{"compound": "(110)-oriented tetragonal AlGaAs2 surface", "space_group": "P4/mmm", "system": "film 10.7 angstroms in thickness", "method": "PBE", "calculated VBM–CBM gap [eV]": 0.00}
{"compound": "(110)-oriented c-boron nitride surface", "system": "film 10.2 angstroms in thickness", "method": "WC", "calculated VBM–CBM gap [eV]": 2.40, "lab value": "bulk BN (cubic, F-43m): band gap 6.1 eV (single crystal, indirect, absorption onset, reflectance and transmittance)"}
{"compound": "(11-20)-oriented rhombohedral B2NP surface", "space_group": "R3m", "system": "film 7.2 angstroms in thickness", "method": "HSE06", "calculated VBM–CBM gap [eV]": 1.05}
{"compound": "cubic RbF (rubidium fluoride)", "space_group": "Fm-3m", "system": "(001) face, film 8.2 angstroms in thickness", "method": "HSE06@PBE", "calculated VBM–CBM gap [eV]": 6.80, "lab value": "bulk RbF (rock salt, Fm-3m): band gap 10.3 eV (mostly low-temperature values)"}
{"compound": "(11-20)-oriented trigonal Al2AsSb surface", "space_group": "P3m1", "system": "film 8.4 angstroms in thickness", "method": "HSEsol", "calculated VBM–CBM gap [eV]": 1.93}
{"compound": "CrSiTeS2", "system": "nanosheet", "method": "HSE06", "remark": "not the ground state", "calculated VBM–CBM gap [eV]": 1.68}
{"compound": "cubic AlB3P4", "space_group": "P-43m", "method": "LAK", "calculated VBM–CBM gap [eV]": 1.57}
{"compound": "Ta2CrWN4", "space_group": "Pm", "method": "PBE", "calculated VBM–CBM gap [eV]": 0.00}
{"compound": "hexagonal TaGe2 (tantalum digermanide)", "space_group": "P6222", "method": "WC", "calculated VBM–CBM gap [eV]": 0.00, "lab value": "band gap 0 eV (C40, a metal, no gap)"}
{"compound": "(010)-oriented monoclinic OsSbSe surface", "space_group": "P21/c", "system": "film 12.6 angstroms in thickness", "method": "PBE0@PBE", "calculated VBM–CBM gap [eV]": 0.97}
{"compound": "tetragonal TlInClBr", "space_group": "P4mm", "method": "PBE", "calculated VBM–CBM gap [eV]": 1.72}
{"compound": "monoclinic CsRbH4P2O8", "space_group": "Pm", "method": "PBE", "calculated VBM–CBM gap [eV]": 5.01}
{"compound": "Hf2ZrSnSe8", "system": "nanosheet", "method": "HSE06", "remark": "doubtful: the k-points may have missed a band edge, or a crossing of bands", "calculated VBM–CBM gap [eV]": 0.15}
{"compound": "KCl", "system": "(110) film, about 8 Å thick", "method": "HSE06", "calculated VBM–CBM gap [eV]": 5.27}
{"compound": "orthorhombic TiVGe4", "space_group": "F222", "method": "PBEsol", "calculated VBM–CBM gap [eV]": 0.00}
{"compound": "(010)-oriented monoclinic Cd2Hg3Se2Te3 surface", "space_group": "Cm", "system": "film 9.2 angstroms in thickness", "method": "HSEsol", "calculated VBM–CBM gap [eV]": 1.53}
{"compound": "(110)-oriented rock salt NaCl surface", "space_group": "Fm-3m", "system": "film 11.9 angstroms in thickness", "method": "HSE06", "calculated VBM–CBM gap [eV]": 5.59, "lab value": "bulk NaCl (NaCl structure, Fm-3m): band gap 8.6 eV"}
{"compound": "monoclinic Pb2Sn2S2TeSe", "space_group": "Pm", "method": "PBE", "calculated VBM–CBM gap [eV]": 0.00}
{"compound": "theta-Al2O3", "space_group": "C2/m", "system": "(100) surface, 17.2 Å film", "method": "HSE06@PBE", "calculated VBM–CBM gap [eV]": 6.10, "lab value": "bulk Al2O3 (θ, C2/m): band gap 7.4 eV"}
{"compound": "(110)-oriented rock salt magnesium selenide surface", "system": "film 7.8 angstroms in thickness", "method": "PBEsol", "calculated VBM–CBM gap [eV]": 1.27, "lab value": "bulk MgSe (zinc blende, F-43m): band gap 4.05 eV (300 K)"}
{"compound": "rhombohedral Ta2C (tantalum hemicarbide)", "space_group": "R-3m", "method": "PBE", "calculated VBM–CBM gap [eV]": 0.00, "lab value": "Ta2C (hexagonal): band gap 0 eV (metallic, no gap)"}
{"compound": "Al2Se3", "space_group": "Cc", "system": "(010) surface, 13.4 Å film", "method": "LDA", "calculated VBM–CBM gap [eV]": 1.78, "lab value": "bulk Al2Se3 (α, monoclinic, Cc): band gap 3.1 eV"}
{"compound": "rhombohedral bismuth(III) selenide", "method": "LDA", "calculated VBM–CBM gap [eV]": 0.00, "lab value": "band gap 0.3 eV (298 K)"}
{"compound": "SiGe2N4", "space_group": "I-42d", "method": "HSE06@PBE", "calculated VBM–CBM gap [eV]": 3.79}